Calculated properties

V2IrPt8 in C2/m
functional: r2SCAN + spin-orbit coupling
orbital moments (spins along [1 0 −0.14], V): 0.066 μB
orbital moments (spins along [1 0 −0.14], Ir): 0.051 μB
orbital moments (spins along b, V): 0.073 μB
orbital moments (spins along b, Ir): 0.019 μB

Mn3Co2RuAs3 in Amm2
functional: r2SCAN + spin-orbit coupling
magnetic anisotropy constant: 0.25 MJ/m³
magnetic anisotropy energy: 0.038 meV per magnetic atom
magnetic anisotropy field: 0.53 T
magnetic hardness parameter: 0.47
bound on the energy product: 278 kJ/m³

C2/m Ni3Sn4(100) on Pna21 ZnSiN2(120)
functional: r2SCAN+rVV10
interface dipole: -0.35 eV

β-K2Te2 in P63/mmc, electrons
functional: HSE06 + spin-orbit coupling
Seebeck coefficient at 600 K (doping 1e+21 per cm³): -57 μV/K

MnCaGe3 in P63/mmc, hexagonal
functional: r2SCAN + spin-orbit coupling
magnetic anisotropy constant: 0.052 MJ/m³
magnetic anisotropy energy: 0.030 meV per magnetic atom
magnetic anisotropy field: 0.41 T
magnetic hardness parameter: 0.81
bound on the energy product: 20 kJ/m³

Sr3BaF8 in Pm-3m, cubic, La replacing Ba (LaBa), in the growth that favours it most
functional: r2SCAN with HSE06 band edges
remark: further charges may be stable
formation energy with Fermi level in mid gap: -2.98 eV

Ba4ScU3O12 in C2/m
functional: r2SCAN+U shifted to the HSE06 gap
birefringence at 589 nm: 0.473

Ga3IrCa in I4mm, tetragonal, 193Ir Mössbauer effect
functional: DFT (r2SCAN)
quadrupole splitting (Ir): -0.33 mm/s
field gradient Vzz (Ir): -2.12 ×10²¹ V/m²
field gradient's asymmetry (Ir): 0.00

CdHgSrF6 in P-31c, trigonal
functional: DFT (r2SCAN)
field gradient Vzz (Hg): 10.3 ×10²¹ V/m²
field gradient's asymmetry (Hg): 0.00

gold(III) oxide (Au2O3) in Fdd2, orthorhombic
functional: GW (G₀W₀@r2SCAN)
computed band gap: 2.13 eV

PdCu3K4F12 in P42/mmc, tetragonal
functional: r2SCAN+U
volume: 13.8 Å³ per atom

CdO in Fm-3m, Y on Cd's site, in the growth that favours it most
functional: r2SCAN with HSE06 band edges
remark: further charges may be stable; Its formation energy is below zero at every Fermi level, so either the crystal takes up this defect in bulk, or a competing phase that would limit it isn't listed
formation energy with Fermi level at valence band top (charge 0): -1.00 eV

AuPd2Fe2 in C2/m, monoclinic
functional: r2SCAN + spin-orbit coupling
magnetic anisotropy constant: 0.65 MJ/m³
magnetic anisotropy energy: 0.15 meV per magnetic atom
magnetic anisotropy field: 1.5 T
magnetic hardness parameter: 0.80
bound on the energy product: 252 kJ/m³

laurionite-type barium hydroxide iodide, I antisite on the O site (IO), in the growth that favours it most
functional: r2SCAN+rVV10 with HSE06 band edges
formation energy with Fermi level at valence band top (charge +1): 0.66 eV

RuFeYSi2 in I-4m2, tetragonal
functional: r2SCAN + spin-orbit coupling
orbital moments (spins along a, Fe): 0.077 μB
orbital moments (spins along a, Ru): 0.003 μB

FeBiSr2O6 in I4/m, tetragonal
functional: r2SCAN + spin-orbit coupling
orbital moments (spins along c, Fe): 0.014 μB